{"formula": "Bi4Ti3O12", "sg": "Pc", "expt.": "Bi4Ti3O12 (phase not stated): refractive index 2.59 (single crystal)", "xc": "HSE06", "optical permittivity ε_opt": 5.79, "index of refraction": 2.41, "linear birefringence": 0.079, "sub-gap reflectivity R": 0.170, "clamped-ion polarisability [Å³ per formula unit]": 35.9}
{"formula": "CuCr2O6", "sg": "P-1", "xc": "HSE06", "optical permittivity ε_opt": 5.16, "index of refraction": 2.27, "linear birefringence": 0.237, "sub-gap reflectivity R": 0.151, "clamped-ion polarisability [Å³ per formula unit]": 15.2}
{"formula": "BGaO₄Pb", "sg": "No. 62", "xc": "r2SCAN", "optical permittivity ε_opt": 4.05, "ionic dielectric constant ε_ion": 8.41, "index of refraction": 2.01, "linear birefringence": 0.120, "sub-gap reflectivity R": 0.113, "clamped-ion polarisability [Å³ per formula unit]": 10.4}
{"formula": "silicon", "expt.": "electronic permittivity 11.7 (from n squared), refractive index 3.4 (rounded)", "xc": "HSE06", "optical permittivity ε_opt": 11.2, "index of refraction": 3.34, "linear birefringence": 0.000, "sub-gap reflectivity R": 0.291, "clamped-ion polarisability [Å³ per formula unit]": 3.72}
{"formula": "Cu₂O₃Si", "sg": "No. 44", "xc": "HSE06", "optical permittivity ε_opt": 3.96, "index of refraction": 1.99, "linear birefringence": 0.126, "sub-gap reflectivity R": 0.110, "clamped-ion polarisability [Å³ per formula unit]": 7.87}
{"formula": "sodium aluminate", "sg": "No. 92", "expt.": "NaAlO2 (Pna21): refractive index 1.566 (at 589 nm)", "xc": "r2SCAN", "optical permittivity ε_opt": 2.48, "ionic dielectric constant ε_ion": 3.55, "index of refraction": 1.57, "linear birefringence": 0.015, "sub-gap reflectivity R": 0.050, "clamped-ion polarisability [Å³ per formula unit]": 3.92}
{"formula": "bismuth oxysulfide", "sg": "No. 58", "xc": "r2SCAN", "optical permittivity ε_opt": 9.23, "index of refraction": 3.04, "linear birefringence": 0.279, "sub-gap reflectivity R": 0.255, "clamped-ion polarisability [Å³ per formula unit]": 15.8, "highest longitudinal-optic (LO) polar mode frequency [cm⁻¹]": 544}
{"formula": "B₆O₁₂SZn₄", "sg": "No. 217", "xc": "r2SCAN", "optical permittivity ε_opt": 3.26, "ionic dielectric constant ε_ion": 4.14, "index of refraction": 1.81, "linear birefringence": 0.000, "sub-gap reflectivity R": 0.082, "clamped-ion polarisability [Å³ per formula unit]": 22.7}
{"formula": "Ag₂AlInO₄", "sg": "No. 164", "xc": "HSE06", "optical permittivity ε_opt": 4.77, "index of refraction": 2.18, "linear birefringence": 0.058, "sub-gap reflectivity R": 0.138, "clamped-ion polarisability [Å³ per formula unit]": 13.6}
{"formula": "CdCsSmTe₃", "sg": "No. 63", "xc": "r2SCAN and r2SCAN+rVV10", "optical permittivity ε_opt": 6.14, "ionic dielectric constant ε_ion": 5.85, "index of refraction": 2.48, "linear birefringence": 0.412, "sub-gap reflectivity R": 0.181, "clamped-ion polarisability [Å³ per formula unit]": 34.1}
{"formula": "BaCaMnSe₃", "sg": "No. 63", "xc": "r2SCAN+rVV10 and HSE06", "optical permittivity ε_opt": 5.28, "ionic dielectric constant ε_ion": 6.03, "index of refraction": 2.30, "linear birefringence": 0.068, "sub-gap reflectivity R": 0.155, "clamped-ion polarisability [Å³ per formula unit]": 23.1}
{"formula": "IrK₂Nd₂O₇", "sg": "No. 167", "xc": "r2SCAN and HSE06", "optical permittivity ε_opt": 4.49, "ionic dielectric constant ε_ion": 10.3, "index of refraction": 2.12, "linear birefringence": 0.143, "sub-gap reflectivity R": 0.129, "clamped-ion polarisability [Å³ per formula unit]": 22.7}
{"formula": "BaCaSe₄Sr₂", "sg": "No. 10", "xc": "r2SCAN and r2SCAN+rVV10", "optical permittivity ε_opt": 4.86, "ionic dielectric constant ε_ion": 6.94, "index of refraction": 2.21, "linear birefringence": 0.006, "sub-gap reflectivity R": 0.141, "clamped-ion polarisability [Å³ per formula unit]": 33.1}
{"formula": "F₇MnY", "sg": "No. 14", "xc": "r2SCAN+U and HSE06", "optical permittivity ε_opt": 2.51, "ionic dielectric constant ε_ion": 5.04, "index of refraction": 1.58, "linear birefringence": 0.010, "sub-gap reflectivity R": 0.051, "clamped-ion polarisability [Å³ per formula unit]": 9.38}
{"formula": "GeO₅SrV", "sg": "No. 15", "xc": "HSE06", "optical permittivity ε_opt": 4.34, "index of refraction": 2.08, "linear birefringence": 0.322, "sub-gap reflectivity R": 0.123, "clamped-ion polarisability [Å³ per formula unit]": 12.6}
{"formula": "Ca₂HfO₆Zr", "sg": "No. 14", "xc": "HSE06", "optical permittivity ε_opt": 3.93, "index of refraction": 1.98, "linear birefringence": 0.015, "sub-gap reflectivity R": 0.109, "clamped-ion polarisability [Å³ per formula unit]": 15.1}